First-principles data

When the reaction Al-N + HCl → Al-Cl + H-N of one molecule with one Al-N bond in AlN (amorphous) (at one 1.9 Å bond picked as typical, with the attacked Al bonded to 4 N, and the leaving N to 4 Al at angles of 112°, 116° and 121° to the bond, in the product) is calculated with r2SCAN+rVV10 (remark: a learned potential made the glass; other bonds change too; the molecule falls apart with no barrier; the attacked bond doesn't fully break), the net atomic charge on the attacked Al (Bader) is 2.42 e, the net Bader charge on the departing N is -2.02 e, the Bader charge q of the Cl from the incoming molecule is -0.90 e and the atoms-in-molecules (AIM) net charge of the transferred hydrogen is 0.37 e.
When the reaction Al-O + H2S → Al-SH + H-O of one molecule with one Al-O bond in Al₂O₃ (amorphous) (at the product geometry, for one 1.75 Å bond chosen as representative, which had 4 O around the attacked Al and 3 Al around the leaving O, at 123° and 132° to the bond) is calculated with r2SCAN+rVV10 (remark: a learned potential made the glass; other bonds change too; the attacked bond doesn't fully break), the net atomic charge on the attacked Al (Bader) is 2.48 e, the net Bader charge on the departing O is -1.50 e, the Bader charge q of the S from the incoming molecule is -0.73 e and the atoms-in-molecules (AIM) net charge of the transferred hydrogen is 0.62 e.
We ran r2SCAN+rVV10 on the reaction Al-O + NH3 → Al-NH2 + H-O of one molecule with one Al-O bond in amorphous HfAl2O5 (at one 1.79 Å bond picked as typical, with the attacked Al bonded to 4 O, and the leaving O to 1 Al and 2 Hf at angles of 120° and 128° to the bond, in the product) (remark: a learned potential made the glass; other bonds change too; the attacked bond doesn't fully break) and found that its net atomic charge on the attacked Al (Bader) is 2.50 e, its net Bader charge on the departing O is -1.42 e, its Bader charge q of the N from the incoming molecule is -1.53 e and its atoms-in-molecules (AIM) net charge of the transferred hydrogen is 0.63 e.
We ran r2SCAN+rVV10 on the reaction Al-O + NH3 → Al-NH2 + H-O of one molecule with one Al-O bond in Zr₂Al₂O₇ (amorphous) (at one 1.85 Å bond picked for a low transition state, with the attacked Al bonded to 5 O, and the leaving O to 1 Al and 3 Zr at angles of 91°, 101° and 110° to the bond, with the molecule beside it, before it reacts) (remark: a learned potential made the glass) and found that its net atomic charge on the attacked Al (Bader) is 2.51 e, its net Bader charge on the departing O is -1.42 e, its Bader charge q of the N from the incoming molecule is -1.41 e and its atoms-in-molecules (AIM) net charge of the transferred hydrogen is 0.48 e.